{"compound": "BiCsO2", "space_group": "C2/c", "system": "free holes", "method": "r2SCAN + spin-orbit coupling", "Seebeck coefficient at 300 K and a carrier concentration of 1e+18 cm⁻³ [μV K⁻¹]": 697, "Seebeck coefficient at 300 K and a carrier concentration of 1e+19 cm⁻³ [μV K⁻¹]": 499, "Seebeck coefficient at 300 K and a carrier concentration of 1e+20 cm⁻³ [μV K⁻¹]": 303, "Seebeck coefficient at 300 K and a carrier concentration of 1e+21 cm⁻³ [μV K⁻¹]": 125}
{"compound": "Ba2Bi2S5", "space_group": "C2/m", "system": "conduction-band electrons", "method": "r2SCAN + spin-orbit coupling", "remark": "The undoped crystal's own electrons and holes change the coefficient by 10 μV/K or more up to 10¹⁸ per cm³ at 900 K, and the second set's often at heavier doping and lower temperature too. Those values hang on the gap, and on giving electrons and holes the same relaxation time. r2SCAN usually makes a gap too narrow. HSE06 gives these bands a gap of 1.28 eV", "Seebeck coefficient at 300 K and a carrier concentration of 1e+18 cm⁻³ [μV K⁻¹]": -465, "Seebeck coefficient at 300 K and a carrier concentration of 1e+19 cm⁻³ [μV K⁻¹]": -273, "Seebeck coefficient at 300 K and a carrier concentration of 1e+20 cm⁻³ [μV K⁻¹]": -124, "Seebeck coefficient at 300 K and a carrier concentration of 1e+21 cm⁻³ [μV K⁻¹]": -60}
{"compound": "Na2PtO2", "space_group": "Immm", "system": "electrons", "method": "r2SCAN + spin-orbit coupling", "Seebeck coefficient at 300 K and a carrier concentration of 1e+18 cm⁻³ [μV K⁻¹]": -611, "Seebeck coefficient at 300 K and a carrier concentration of 1e+19 cm⁻³ [μV K⁻¹]": -414, "Seebeck coefficient at 300 K and a carrier concentration of 1e+20 cm⁻³ [μV K⁻¹]": -232, "Seebeck coefficient at 300 K and a carrier concentration of 1e+21 cm⁻³ [μV K⁻¹]": -98}
{"compound": "NASICON-type lithium indium phosphate", "space_group": "R-3", "system": "conduction-band electrons", "method": "HSE06 + spin-orbit coupling", "Seebeck coefficient at 300 K and a carrier concentration of 1e+18 cm⁻³ [μV K⁻¹]": -419, "Seebeck coefficient at 300 K and a carrier concentration of 1e+19 cm⁻³ [μV K⁻¹]": -227, "Seebeck coefficient at 300 K and a carrier concentration of 1e+20 cm⁻³ [μV K⁻¹]": -76}
{"compound": "CuPt-ordered AsIn2P", "space_group": "R3m", "system": "conduction-band electrons", "method": "HSE06 + spin-orbit coupling", "Seebeck coefficient at 300 K and a carrier concentration of 1e+18 cm⁻³ [μV K⁻¹]": -144, "Seebeck coefficient at 300 K and a carrier concentration of 1e+19 cm⁻³ [μV K⁻¹]": -44}
{"compound": "bismuth orthoborate", "space_group": "P2_1/c", "system": "free holes", "method": "HSE06 + spin-orbit coupling", "Seebeck coefficient at 300 K and a carrier concentration of 1e+18 cm⁻³ [μV K⁻¹]": 508, "Seebeck coefficient at 300 K and a carrier concentration of 1e+19 cm⁻³ [μV K⁻¹]": 312, "Seebeck coefficient at 300 K and a carrier concentration of 1e+20 cm⁻³ [μV K⁻¹]": 137, "Seebeck coefficient at 300 K and a carrier concentration of 1e+21 cm⁻³ [μV K⁻¹]": 46}
{"compound": "CdCON2H4Cl2", "space_group": "P-1", "system": "free holes", "method": "HSE06 + spin-orbit coupling", "remark": "The holes are so heavy that they may hop rather than move in bands, which the calculation assumes", "Seebeck coefficient at 300 K and a carrier concentration of 1e+18 cm⁻³ [μV K⁻¹]": 767, "Seebeck coefficient at 300 K and a carrier concentration of 1e+19 cm⁻³ [μV K⁻¹]": 568, "Seebeck coefficient at 300 K and a carrier concentration of 1e+20 cm⁻³ [μV K⁻¹]": 370, "Seebeck coefficient at 300 K and a carrier concentration of 1e+21 cm⁻³ [μV K⁻¹]": 176}
{"compound": "Sr2InTaO6", "space_group": "Fm-3m", "system": "electrons", "method": "HSE06 + spin-orbit coupling", "Seebeck coefficient at 300 K and a carrier concentration of 1e+18 cm⁻³ [μV K⁻¹]": -689, "Seebeck coefficient at 300 K and a carrier concentration of 1e+19 cm⁻³ [μV K⁻¹]": -491, "Seebeck coefficient at 300 K and a carrier concentration of 1e+20 cm⁻³ [μV K⁻¹]": -298, "Seebeck coefficient at 300 K and a carrier concentration of 1e+21 cm⁻³ [μV K⁻¹]": -140}